ordered Mg₀.₇₅Cd₀.₂₅Te (space group P4̄3m, no. 215), W_{Cd}, an ordered alloy by DD-RSH-CAM => emission width at 300 K (electron capture at charge +1) 0.32 eV
luzonite Ga3AlAs4 (space group P-43m), vanadium (V, which isn't a vacancy) on Al's site, an ordered alloy by HSE (remark: this method missed its lab check on levels) => emission width at 300 K (hole capture at charge -1) 0.23 eV
cubic BP, Bi_{B} by HSE => emission width at 300 K (electron capture at charge +2) 0.20 eV
ordered AlSb₀.₅As₀.₅ (space group P4̄m2, no. 115), Moᵢ, an ordered alloy by DD-RSH-CAM (remark: a lower state may be missing; this method missed its lab check on levels) => emission width at 300 K (hole capture at charge 0) 0.21 eV